compound & symmetry & case & method & result \\
\hline
In3Ga5Se6S2 & Pm, monoclinic & neutral In antisite on the Ga site (In_Ga) (site 2 of 5), cell size N_atoms = 32 & r2SCAN+D3(BJ) & theoretical widest gap near the Fermi level 1.185 eV; theoretical gap between filled and empty levels 1.185 eV \\
In2HfCl2Br4 & C2/m, monoclinic & (001)-oriented surface, 11.9 Å slab & HISS+SOC & electron affinity 3.20 eV \\